First-principles data

1. Ga$_6$NP$_3$Sb$_2$ [P3m1, no. 156]: MS2 computed band gap E$_g$ 0.00 eV